Simulation summary

Q: What does DD-RSH-CAM give for an interstitial P atom (P$_{i}$) in wurtzite aluminum nitride (remark: the guest may have taken a host atom's site)?
A: The shortest P–Al bond length, q = -3 is 2.08 angstrom.